Calculated properties

CuIn₃Se₅ in P1, triclinic by AMSET without the carriers' screening of phonons (r²SCAN's bands fitted to HSE06's, with spin-orbit coupling) => mobility of electrons at 600 K by AMSET 194 cm²/(V s), peak power factor with electrons at 600 K by AMSET 5.4 μW/(cm K²), Seebeck coefficient with 10¹⁹ electrons per cm³ at 600 K by AMSET -153 μV/K, peak figure of merit with electrons at 600 K for an assumed lattice 0.27, mobility of electrons at 600 K by AMSET along the second-best axis 199 cm²/(V s), rate at which polar phonons scatter electrons in the pure crystal at 600 K 58.2 per ps
SbSe in P2₁/m, monoclinic, temperature: 600, bands: hse06, carriers: electrons, doping: 19 by AMSET without the carriers' screening of phonons (r²SCAN's bands fitted to HSE06's, with spin-orbit coupling) => mobility of electrons at 600 K by AMSET 52 cm²/(V s), mobility of electrons at 600 K by AMSET along the second-best axis 12 cm²/(V s), share of polar phonons in the pure crystal's scattering of electrons at 600 K 93 %, rate at which polar phonons scatter electrons in the pure crystal at 600 K 115.7 per ps, mobility with 10¹⁹ electrons per cm³ at 600 K by AMSET 44 cm²/(V s), conductivity with 10¹⁹ electrons per cm³ at 600 K by AMSET 70 S/cm
Ag₂MgSiTe₄ in I-42m, tetragonal, temperature: 600, bands: hse06, carriers: electrons, doping: 19 by AMSET without the carriers' screening of phonons (r²SCAN's bands fitted to HSE06's, with spin-orbit coupling) => mobility of electrons at 600 K by AMSET 122 cm²/(V s), mobility of electrons at 600 K by AMSET along the second-best axis 127 cm²/(V s), share of polar phonons in the pure crystal's scattering of electrons at 600 K 90 %, rate at which polar phonons scatter electrons in the pure crystal at 600 K 47.1 per ps, mobility with 10¹⁹ electrons per cm³ at 600 K by AMSET 74 cm²/(V s), conductivity with 10¹⁹ electrons per cm³ at 600 K by AMSET 119 S/cm
Mg₃As₂Te₂Se₄ in R-3m, rhombohedral, temperature: 600, bands: hse06, carriers: electrons, doping: 19 by AMSET without the carriers' screening of phonons (r²SCAN's bands fitted to HSE06's, with spin-orbit coupling) => mobility of electrons at 600 K by AMSET 27 cm²/(V s), mobility of electrons at 600 K by AMSET along the second-best axis 37 cm²/(V s), share of polar phonons in the pure crystal's scattering of electrons at 600 K 95 %, rate at which polar phonons scatter electrons in the pure crystal at 600 K 152.0 per ps, mobility with 10¹⁹ electrons per cm³ at 600 K by AMSET 25 cm²/(V s), conductivity with 10¹⁹ electrons per cm³ at 600 K by AMSET 40 S/cm
CsInAs₄ in C2, monoclinic, temperature: 600, bands: hse06, carriers: electrons, doping: 19 by AMSET without the carriers' screening of phonons (r²SCAN's bands fitted to HSE06's, with spin-orbit coupling) => mobility of electrons at 600 K by AMSET 30 cm²/(V s), mobility of electrons at 600 K by AMSET along the second-best axis 33 cm²/(V s), share of polar phonons in the pure crystal's scattering of electrons at 600 K 94 %, rate at which polar phonons scatter electrons in the pure crystal at 600 K 115.5 per ps, mobility with 10¹⁹ electrons per cm³ at 600 K by AMSET 25 cm²/(V s), conductivity with 10¹⁹ electrons per cm³ at 600 K by AMSET 40 S/cm
Li₅SrMgBi₃ in R3m, rhombohedral, temperature: 600, bands: hse06, carriers: electrons, doping: 19 by AMSET without the carriers' screening of phonons (r²SCAN's bands fitted to HSE06's, with spin-orbit coupling) => mobility of electrons at 600 K by AMSET 29 cm²/(V s), mobility of electrons at 600 K by AMSET along the second-best axis 41 cm²/(V s), share of polar phonons in the pure crystal's scattering of electrons at 600 K 90 %, rate at which polar phonons scatter electrons in the pure crystal at 600 K 127.3 per ps, mobility with 10¹⁹ electrons per cm³ at 600 K by AMSET 27 cm²/(V s), conductivity with 10¹⁹ electrons per cm³ at 600 K by AMSET 47 S/cm
BeGeSb₂ in I-42d, tetragonal by AMSET without the carriers' screening of phonons (r²SCAN's bands fitted to HSE06's, with spin-orbit coupling) => mobility of electrons at 600 K by AMSET 644 cm²/(V s), peak power factor with electrons at 600 K by AMSET 61.0 μW/(cm K²), Seebeck coefficient with 10¹⁹ electrons per cm³ at 600 K by AMSET -324 μV/K, peak figure of merit with electrons at 600 K for an assumed lattice 1.83, mobility of electrons at 600 K by AMSET along the second-best axis 763 cm²/(V s), rate at which polar phonons scatter electrons in the pure crystal at 600 K 7.1 per ps
MoTe₂ in R-3m, rhombohedral, temperature: 600, carriers: electrons, doping: 19 by AMSET, without screening, in r²SCAN with spin-orbit coupling => mobility of electrons at 600 K by AMSET 106 cm²/(V s), Seebeck coefficient with 10¹⁹ electrons per cm³ at 600 K by AMSET -504 μV/K, peak power factor with electrons at 600 K by AMSET 76.2 μW/(cm K²)
SnGeS₂ in P2₁/m, monoclinic by AMSET without the carriers' screening of phonons (r²SCAN's bands fitted to HSE06's, with spin-orbit coupling) => mobility of electrons at 600 K by AMSET 54 cm²/(V s), peak power factor with electrons at 600 K by AMSET 22.5 μW/(cm K²), Seebeck coefficient with 10¹⁹ electrons per cm³ at 600 K by AMSET -322 μV/K, peak figure of merit with electrons at 600 K for an assumed lattice 0.61, mobility of electrons at 600 K by AMSET along the second-best axis 59 cm²/(V s), rate at which polar phonons scatter electrons in the pure crystal at 600 K 92.8 per ps
SrZn2As2 in P-3m1, temperature: 600, bands: hse06, carriers: electrons, doping: 19 by AMSET without the carriers' screening of phonons (r²SCAN's bands fitted to HSE06's, with spin-orbit coupling) => mobility of electrons at 600 K by AMSET 105 cm²/(V s), mobility of electrons at 600 K by AMSET along the second-best axis 156 cm²/(V s), share of polar phonons in the pure crystal's scattering of electrons at 600 K 89 %, rate at which polar phonons scatter electrons in the pure crystal at 600 K 75.0 per ps, mobility with 10¹⁹ electrons per cm³ at 600 K by AMSET 82 cm²/(V s), conductivity with 10¹⁹ electrons per cm³ at 600 K by AMSET 131 S/cm